Calculated properties

Calculations on a slab cut parallel to the (111) plane of Mn₃Sb (~9 Å thick, outermost Mn replaced by Rh) with r²SCAN (remark: doubtful) yield a work function Φ of 4.6 eV.
With r2SCAN+SOC, we obtain for tetragonal ordered FeCo₂In₀.₅Ga₀.₅ in P4/mmm a magnetization M of 1.3 μB per atom.
With r2SCAN+rVV10, we obtain for cubic ZnFe₄W in F4̄3m a DOS within ~0.4 eV of EF of 0.594 states/eV per atom, a spin polarization P close to the Fermi level of 18.35 % and a highest spin moment of any atom of 2.283 Bohr magnetons.
With SCAN0, we obtain for a neutral Pb-site vacancy (V(Pb)) (site 1 of 4) in monoclinic SnPb₄Se₂Te₃ in Cm (calculated in a cell of 30 atoms) a calculated gap between the highest occupied and lowest unoccupied levels of 1.151 eV.
Calculations on orthorhombic Pt₂TaSi₃ in Pmc2₁ with MACE-MPA-0 (machine-learned potential) yield an incompressibility of 192 GPa.
Calculations on a neutral Pd-on-Co antisite (Pd(Co)) in orthorhombic Ni₅PdCo₂ in Pbam (calculated in a cell of 32 atoms) with BEEF-vdW yield a DOS within ~0.4 eV of EF of 1.310 states/eV per atom, a spin polarization P close to the Fermi level of -74.41 %, a total spin magnetic moment of the cell of 26.7 Bohr magnetons and a highest spin moment of any atom of 1.776 Bohr magnetons.
With PET-OMat-S (machine-learned potential), we obtain for Zr2Co2Cu in P4/mbm a lowest Γ-point phonon frequency excluding acoustic modes (imaginary reported as negative) of 45.78 cm^-1.
Calculations on monoclinic ordered TaNbSe₁.₅S₁.₅ in Pm with GGA-PBEsol yield a polycrystalline longitudinal sound velocity of 4.561 km/s, a transverse elastic wave velocity in the polycrystal of 2.591 km/s and a θD^el of 324.9 K.
Calculations on Te on the Ir site (Te(Ir)) in rutile-type iridium oxide (1 out of 16) with N12 yield a DOS within ~0.4 eV of EF of 0.483 states/eV per atom.
With GGA-PBEsol, we obtain for tetragonal AlNi₂Hf₂Sb in I4̄2d an effective mass of electrons of 0.51 m₀.
Calculations on the (101̄0) face of trigonal LaLi₃As₂ in P3̄m1 (slab thickness = 18.7 Å) with HSE yield a mean nearest-neighbour distance of 2.633 Å, an extent of the slab's atomic coordinates along the surface normal of 17.55 Å and a minimum interatomic distance of 2.385 Å.
With evGW0@r2SCAN, we obtain for a neutral Ni-on-Mn antisite (Ni(Mn)) in rhombohedral NiMnCa₃O₆ in R3̄c (calculated in a cell of 44 atoms) (remark: not the ground state) a calculated largest spacing between adjacent energy levels near the Fermi level of 3.683 eV and a calculated gap between the highest occupied and lowest unoccupied levels of 3.683 eV.
Calculations on the (101̄0) face of hexagonal InRh₂Ba in P6₃/mmc (slab thickness = 12.0 Å) with r2SCAN+D3(BJ)-ATM yield a specific surface energy of 1.4 J m-2.
Calculations on monoclinic Bi₂Ge₂O₇ in C2/m with DFT-LDA yield a calculated band gap of 2.0 eV.
Calculations on a (110) film of ScAuAgGa (about 9 Å thick, with Cu for the outermost Ag) with GGA-PBEsol yield a work function Φ of 4.0 eV.
Calculations on rhombohedral BiCoLa₃ in R3̄m with r²SCAN yield a unit-cell parameter a of 7.517 Å and a lattice constant c of 9.202 Å.